1. MgY<sub>2</sub>S<sub>3</sub> (magnesium yttrium sulfide) (P-3m1), point defect v<sub>S</sub>[0] (next to 6 Y), relative to the pure elements, supercell of 24 atoms: LDA (remark: doubtful: it includes the strain energy of another functional's geometry) formation energy 5.1 eV
2. Sn<sub>6</sub>Sb<sub>2</sub>TeSe<sub>3</sub> (P-1), point defect v<sub>Sn</sub>[0] (next to 3 Sb and 3 Se), supercell of 36 atoms: PBEsol density of states within about 0.4 eV of the Fermi level 0.481 states/eV per atom
3. scandium bromide, point defect Te<sub>Br</sub> in a sheet, 1-in-24 replacement: HSE06 computed gap between filled and empty levels 1.841 eV, net spin moment of the cell 1 μB, largest spin moment on one atom 0.606 μB
4. BiGaO<sub>3</sub> (bismuth gallium oxide) (P2<sub>1</sub>/c), (001) face, d<sub>slab</sub> = 15.1 Å: SevenNet-0 (machine-learned potential) surface energy 0.3 J/m2
5. B19 WIr, (110) face, d<sub>slab</sub> = 5.9 Å: PBEsol density of states within about 0.2 eV of the Fermi level 0.951 states/eV per atom
6. InGaSTe (P-6m2), point defect P<sub>Te</sub>, 1-in-8 replacement: rVV10 (remark: doubtful) net spin moment of the cell 0.186 μB, largest spin moment on one atom 0.023 μB
7. intermetallic Co<sub>2</sub>Pt<sub>2</sub>Ni<sub>7</sub> (C2/m), (110) face, d<sub>slab</sub> = 9.7 Å: PBEsol net magnetic moment 0.8 μB/atom
8. CsK<sub>2</sub>YbP<sub>2</sub>O<sub>8</sub> (P-3m1), point defect Yb<sub>K</sub>[0], supercell of 28 atoms: PBEsol (remark: 4f levels left out; 4f moments left out) net spin moment of the cell 1.001 μB, largest spin moment on one atom 0.123 μB
9. Sr<sub>2</sub>SeBr<sub>2</sub> (R-3m): r2SCAN+D3(BJ) hole mass (harmonic mean over directions) 0.982 m_e
10. Pd3ZnIn2 (P4/mmm), (110) surface, 11.2 Å film: r²SCAN mean distance to the nearest neighbour 2.687 Å, distance between the film's outermost nuclei 9.450 Å, shortest distance between two atoms 2.584 Å
11. intermetallic MgSc<sub>2</sub>Au (P4/mmm), point defect Mg<sub>Au</sub>[0], supercell of 32 atoms: PBEsol density of states within about 0.4 eV of the Fermi level 0.795 states/eV per atom
12. Sc<sub>2</sub>HfB<sub>6</sub> (scandium hafnium boride) (P6/mmm), point defect C<sub>i</sub>[0], relative to the pure elements, supercell of 27 atoms: PBEsol formation energy 3.5 eV
13. intermetallic Nb<sub>4</sub>VSn<sub>2</sub> (R-3m), (10-11) face, d<sub>slab</sub> = 8.0 Å: LDA net magnetic moment 0.0 μB/atom
14. potassium tetraiodoaurate (P2<sub>1</sub>/c), (001) face, d<sub>slab</sub> = 6.8 Å: r²SCAN surface energy 0.1 J/m2
15. UB2 (P6/mmm), (10-11) surface, 11.0 Å film: r²SCAN work function 3.2 eV; vs experimental value: UB2 (P6/mmm): work function = 3.3 eV (thermionic emission)
16. ordered LaIn<sub>0.5</sub>Ga<sub>0.5</sub> (P4/mmm): PET-OMat-S (machine-learned potential) formation energy -0.5 eV/atom
17. Ga<sub>6</sub>PSb<sub>4</sub>As (C2): LDA (remark: doubtful: it includes the strain energy of another functional's geometry) energy of mixing from Ga6PAs5 and Ga6PSb5 in the C2 structure 7.555 meV/atom
18. InSb<sub>2</sub>O<sub>4</sub>Br (P4/mmm): SevenNet-l3i5 (machine-learned potential) volume 16 Å³/atom
19. Pb2CdTe3 (P-3m1), (11-20) surface, 11.1 Å film: PBEsol electron affinity 4.2 eV
20. Co2Pt3NiCu2 (P-1): HSE12 net magnetic moment 0.7 μB/atom
21. SnPtS<sub>2</sub>Te<sub>2</sub> (Imm2): PBEsol computed band gap 0.0 eV
22. intermetallic Rh<sub>4</sub>Co (C2/m), (001) face, d<sub>slab</sub> = 11.2 Å: PBEsol mean distance to the nearest neighbour 2.530 Å, distance between the film's outermost nuclei 9.603 Å, shortest distance between two atoms 2.489 Å
23. Ca2Al2O5 (Ima2), Ag substituting for Al (6-fold site), 25% Ag: HISS computed gap between filled and empty levels 2.878 eV
24. ReOF2 (C2/m): HSE06 (remark: doubtful: the k-mesh, or the interpolation on it, may be too coarse) density of states within about 0.2 eV of the Fermi level 0.126 states/eV per atom